Computed values

crystal, case, theory, remark, result
Cu(111)-supported Mg4 cluster, energetically best arrangement flat on the substrate, r²SCAN+rVV10, -, "minimum Mg–Mg distance within the cluster 3.01 angstrom; minimum distance to surface Cu atoms 2.49 angstrom; net Bader charge of the cluster 3.58 e; net Hirshfeld spin moment of the cluster 0.0 μB; E_adh, frozen free-cluster reference (positive = bound) 7.05 eV"
3-atom Mg cluster on H-passivated Si(111) with one H per surface Si atom, minimum-energy piled-up or vertical arrangement, r²SCAN+rVV10, "the heaped form may be barely stable, or a saddle", "minimum Mg–Mg distance within the cluster 3.19 angstrom; minimum distance to surface H atoms 2.98 angstrom; net Bader charge of the cluster 0.18 e; net Hirshfeld spin moment of the cluster 0.0 μB; E_adh, frozen free-cluster reference (positive = bound) 0.25 eV"
"a 6-atom Mg cluster on bare cubic TaN(100), distorted", lowest flat-lying form, DFT-PBEsol, "a soft, vacancy-free slab, unlike the real crystal", "minimum Mg–Mg distance within the cluster 3.05 angstrom; minimum distance to surface N atoms 2.16 angstrom; net Hirshfeld spin moment of the cluster 0.0 μB; E_adh, frozen free-cluster reference (positive = bound) 9.15 eV"